DFT results

Within HSE06, the Ti_Zr defect in cubic Sr2ZrAlO6 (Fm-3m, No. 225) (1 of 4 replaced) (remark: doubtful: the cells may be in different spin or electronic states, so their differences needn't come from the stated change) is found to have a substitutional energy of -0.05 eV.
Within PBEsol, the Mg_Au defect in monoclinic LaAuO3 (P21/m, No. 11) (1 of 6 replaced) is found to have a substitutional energy of -3.10 eV.
Within PBEsol+D3, the Hg_Al defect in orthorhombic In3AlPAs3 (Pmm2, No. 25) (1 of 4 replaced) (remark: doubtful: it includes the strain energy of another functional's geometry) is found to have a substitutional energy of 1.54 eV.
O substituting for F (site 3 of 3) in Ge2SnF8 (C2/m) (1 in 24) was studied in LDA (remark: doubtful: it includes the strain energy of another functional's geometry), where its substitutional energy equals 2.32 eV.
The Ni_Al defect in cubic Ta3Al2C (P4132, No. 213) (1 of 16 replaced) was studied in PBEsol (remark: doubtful), where its substitutional energy equals -0.62 eV.
Within PBEsol, the Bi_Cd defect in orthorhombic ordered Cd0.25Hg0.75S (Pmn21, No. 31) (1 of 4 replaced) is found to have a substitutional energy of 1.61 eV.
Within r2SCAN, the Sc_Ba defect (10-fold site) in tetragonal tribarium silicate (I4/mcm, No. 140) (1 of 12 replaced) is found to have a substitutional energy of 1.63 eV.
Within r2SCAN+SOC, the Ga_Zn defect in tetragonal TiZnIn2 (P4/mmm, No. 123) (1 of 8 replaced) is found to have a substitutional energy of 0.18 eV.
The P_Ga defect in hexagonal InGaO3 (P63/mmc, No. 194) (1 of 6 replaced) was studied in PET-MAD-S 1.6 (machine-learned potential), where its substitutional energy equals 2.87 eV.
Within r2SCAN+SOC, the Mo_Ta defect in tetragonal ordered Ta0.5Nb0.5W3 (P4/mmm, No. 123) (1 of 4 replaced) is found to have a substitutional energy of 0.24 eV.
Within MS1, the Ru_Si defect in thortveitite-type yttrium pyrosilicate (1 of 6 replaced) (remark: doubtful: it includes the strain energy of another functional's geometry) is found to have a substitutional energy of 7.69 eV.
Within r2SCAN, Cd substituting for Au in TiAu2 (I4/mmm) (1 in 18) is found to have a substitutional energy of 0.87 eV.
Within PBEsol, the In_Te defect in trigonal tellurium (P3121, No. 152) (1 of 27 replaced) is found to have a substitutional energy of -0.18 eV.
The Ba_Sr defect in orthorhombic Sr2MgGa3Al4 (C222, No. 21) (1 of 6 replaced) was studied in HSE06, where its substitutional energy equals -0.05 eV.
Within r2SCAN+rVV10, the Sb_Hg defect in tetragonal AgHg2TlS4 (I-42m, No. 121) (1 of 8 replaced) is found to have a substitutional energy of 1.22 eV.
Within SCAN+rVV10, the Lu_Sn defect in hexagonal Ti5Sn3 (P63/mcm, No. 193) (1 of 12 replaced) (remark: doubtful: it includes the strain energy of another functional's geometry) is found to have a substitutional energy of 2.75 eV.
A vanadium substitutional on titanium in tetragonal LaTiAlGe2 (I-4m2, No. 119) (1 of 5 replaced) was studied in HSE06, where its substitutional energy equals 0.24 eV.
Al substituting for Ti in MoSi2-type Ti2Pd (I4/mmm) (1 in 18) was studied in PBEsol, where its substitutional energy equals -0.43 eV.
The Pb_Al defect in monoclinic AlBiS2 (C2/m, No. 12) (1 of 8 replaced) was studied in PET-OMAD-S (machine-learned potential), where its substitutional energy equals 3.13 eV.
Within PBEsol, the S_Te defect in orthorhombic MgPd7Te2 (Fmmm, No. 69) (1 of 6 replaced) is found to have a substitutional energy of 0.46 eV.
P substituting for Sn in LiNbO3-type ZnSnO3 (R3c) (1 in 8) was studied in PBEsol, where its substitutional energy equals 1.16 eV.
Within vdW-DF-cx, the Cl_Se defect (site 2 of 10) in a sheet of Hf3ZrTiSe10 (1 of 20 replaced) (remark: doubtful: it includes the strain energy of another functional's geometry) is found to have a substitutional energy of -0.85 eV.
Within rVV10, Hf substituting for Bi in GeBi2Te4 (R-3m) (1 in 8) is found to have a substitutional energy of -0.71 eV.
Within PET-MAD-S 1.6 (machine-learned potential), the Bi_Mo defect (next to 6 S) in trigonal TiMoS3Te (P3m1, No. 156) (1 of 6 replaced) (remark: doubtful: it includes the strain energy of another functional's geometry) is found to have a substitutional energy of 3.80 eV.